{"compound": "PtAu2Zn3", "space_group": "P4/mmm", "method": "DFT (r2SCAN)", "mean Bader basin volume (Pt) [Å³]": 18.8, "mean Bader basin volume (Au) [Å³]": 19.5, "mean Bader basin volume (Zn) [Å³]": 11.0}
{"compound": "KFe(CO3)(PO4)", "space_group": "P21", "method": "r²SCAN+U", "electron density of states mass [m_e]": 15, "effective density of conduction states at 300 K [per cm³]": 1.5e+21, "distance to the next conduction band of its spin [eV]": 0.00, "hole mass [m_e]": 2.4, "hole density of states mass [m_e]": 6.7, "effective density of valence states at 300 K [per cm³]": 4.4e+20}